MgLa$_3$In$_{12}$ (P4/mmm), lanthanum-site hafnium (site 1 of 2), 1 of 6 replaced by PET-OMat-S (machine-learned potential) => substitution energy 1.69 eV
β-B$_3$Si, silicon-site rhodium (site 1 of 2), 1 of 8 replaced by GGA-PBEsol => substitution energy 1.53 eV
Mg$_2$RhAu (P4/mmm), (110) slab, d$_{slab}$ = 13.7 Å by r2SCAN+D3(BJ)-ATM => surface energy 1.49 J/m2
ordered Sn$_{0.5}$Ge$_{0.5}$SSe (Cm) by r2SCAN+D3(BJ) => energy of formation -0.35 eV/atom
NbRhSb (F$\bar{4}$3m) by MACE-MPA-0 (machine-learned potential) => energy of formation -0.37 eV/atom
Ga2PSb (I-42d), (110) surface, 4.1 Å film by r2SCAN meta-GGA => electron affinity 3.68 eV
ZrPtSi$_2$ (Cmcm) by HSE06 hybrid DFT => calculated band gap 0.00 eV
UPTe (I4/mmm), neutral P-on-Te antisite, 30-atom cell by v2-sregTM => density of states within about 0.4 eV of the Fermi level 1.110 states/eV per atom, spin polarisation near the Fermi level 65.01 %, net spin moment of the cell 17.15 μB, largest spin moment on one atom 1.802 μB
Ti2MoCr3 (P4/mmm) by PBEsol+SOC => density of states within about 0.4 eV of the Fermi level 1.338 states/eV per atom
NbMoTi2O8 (C222) by GGA-PBEsol => net moment 0.21 μB/atom
ordered Ga$_{0.2}$Al$_{0.8}$N (I$\bar{4}$) by GGA-PBEsol (remark: doubtful) => hole mass (harmonic mean over directions) 0.614 m_e
double perovskite Sr$_2$AlTaO$_6$ (Fm$\bar{3}$m) by HSE06 hybrid DFT => calculated widest gap near the Fermi level 5.194 eV, calculated gap between filled and empty levels 5.194 eV
Sn$_2$Si$_4$C$_3$Ge$_3$ (P1), neutral silicon on the tin site (next to 1 C), 24-atom cell, μ$_i$ = μ$_i$(pure element) by HSE06 hybrid DFT (remark: doubtful: it includes the strain energy of another functional's geometry) => defect formation energy -0.95 eV
Mo$_3$Al$_2$C (P4$_1$32) by r2SCAN+rVV10 => density of states within about 0.4 eV of the Fermi level 0.623 states/eV per atom
ZrTi6Ge4 (R-3m), (0001) surface, 21.1 Å film by r2SCAN meta-GGA => surface energy 1.83 J/m2
Mg$_3$S$_2$Se (Immm), (100) slab, d$_{slab}$ = 5.6 Å by HSE06 hybrid DFT => calculated band gap 1.43 eV
Y$_3$Sc$_2$InN$_6$ (P2/m), neutral scandium on the yttrium site (site 2 of 2), 24-atom host supercell by GW (G0W0 from PBE) => calculated widest gap near the Fermi level 1.173 eV, calculated gap between filled and empty levels 1.173 eV
Ca$_3$InN$_3$ (P6$_3$/m), (0001) slab, d$_{slab}$ = 10.0 Å by HSE06 hybrid DFT => mean distance to the nearest neighbour 2.234 Å, distance between the film's outermost nuclei 8.113 Å, shortest distance between two atoms 2.094 Å
SrOsO$_3$ (C2/m), (001) slab, d$_{slab}$ = 4.1 Å by HSE06 hybrid DFT => calculated smallest direct gap 0.898 eV
HfTa$_2$NbN$_4$ (P3m1), neutral missing tantalum atom (site 2 of 2), 32-atom host supercell by vdW-DF-cx => density of states within about 0.4 eV of the Fermi level 0.282 states/eV per atom
beta-Co, (111) slab, d$_{slab}$ = 10.0 Å by TM (remark: doubtful: it includes the strain energy of another functional's geometry) => surface energy 2.76 J/m2; vs measured: Co (Fm-3m): mean surface energy 2.282 J/m² (high temperature, near melting point)
CdClI, chlorine-site fluorine in a sheet, 1 of 12 replaced by HSE06 hybrid DFT => substitution energy -1.43 eV
Ca$_2$AlNbO$_6$ (P2$_1$/c), (010) slab, d$_{slab}$ = 10.8 Å by GGA-PBEsol => electron affinity 3.13 eV
BeO (P4$_2$/mnm), beryllium-site germanium, 1 of 16 replaced by DFT-LDA => median energy of the optical transitions 11.84 eV
BaRh$_2$In$_5$, (010) surface slab, about 8 Å thick, orientation given in the ordered crystal's axes, with gallium in place of the outermost indium by HSE06 hybrid DFT => work function 3.85 eV
ZrCuAl2 (P4/mmm), neutral Cu vacancy, 32-atom cell, from the pure elements by PET-OMAD-S (machine-learned potential) => defect formation energy 1.50 eV
Hf5VRu4 (P4/mmm) by GGA-PBEsol (remark: not the ground state; doubtful) => density of states within about 0.2 eV of the Fermi level 0.609 states/eV per atom
ScInMnSe$_3$ (Cmcm), (110) slab, d$_{slab}$ = 11.1 Å by GGA-PBEsol (remark: not the ground state) => surface energy 0.52 J/m2
BaCuP2O7 (P-1), neutral O vacancy (site 4 of 7), 44-atom cell by r2SCAN meta-GGA => net spin moment of the cell 4 μB, largest spin moment on one atom 0.740 μB
Hf$_5$Ge$_3$ (P6$_3$/mcm), hafnium-site tungsten (8-fold site), 1 of 20 replaced by SG4 => density of states within about 0.4 eV of the Fermi level 0.518 states/eV per atom
ordered BeHg$_{0.5}$Zn$_{0.5}$Te$_2$ (Cm) by r2SCAN meta-GGA => hole mass (harmonic mean over directions) 0.301 m_e
BaRh$_2$P$_2$ (I4/mmm), neutral rhodium on the phosphorus site, 25-atom cell, μ$_i$ = μ$_i$(pure element) by GGA-PBEsol => defect formation energy 1.48 eV